DFT results

crystal	symmetry	case	method	remark	result	lab value
PdSb	P63/mmc	started as wurtzite	r2SCAN	-	calculated E_g 0.00 eV	PdSb (B8_1, P63/mmc): band gap 0 eV (a metal, no gap)
Ge2ZrHfO6	Pmm2	-	PBEsol	-	average electron effective mass 0.55 m_0	-
TiSeS	P-3m1	-0.8% uniaxial strain along [11-20]	GFN1-xTB (tight binding)	doubtful: it relaxed to a cell whose proportions differ from the given one's by over 8%	cell volume per atom 18.1 Å3/atom	-
PbZn3Se2Te2	Cm	-2.4% biaxial strain in the (010) plane	HSE06@PBE	-	calculated E_g 1.42 eV	-
TaTe2 (tantalum telluride)	-	2D form	LDA	-	mean nearest-neighbor separation 2.770 Å; vertical distance between the top and bottom atoms 3.642 Å; a-axis lattice constant 3.615 Å; mean Ta-site bond distance (CN = 6) 2.770 Å	-
ThO2	P42/mnm	-	PBEsol	-	relative energy (fluorite-type polymorph taken as zero) 240.6 meV atom⁻¹	-
intermetallic Ag2Cu3NiSn2	Pm	-3% uniaxial strain along [010]	PBE	-	a-axis lattice constant 5.690 Å; b-axis length 4.308 Å; lattice constant c 5.884 Å; ρ_calc 9.099 g cm⁻³; mean nearest-neighbor separation 2.664 Å; shortest Ni–X distance (X in the first shell) 2.651 Å	-
Zn2SnGeO6	R3	+3% biaxial strain in the (0001) plane, other dimensions held	LDA	-	calculated E_g 0.58 eV	-